{"formula": "ordered Si₀.₅Sn₀.₅", "sg": "F4̄3m, no. 216", "xc": "rSCAN", "average volume per atom [Å3/atom]": 27.4}